DFT results

NbVO4 in P2_1/c / r²SCAN+U / E_hull 15 meV atom⁻¹ / density 5.17 g/cm^3